At the r²SCAN level, ZrNi<sub>4</sub>Zn<sub>8</sub> [I4/mmm] shows a states at the Fermi level of 0.53 per eV per atom.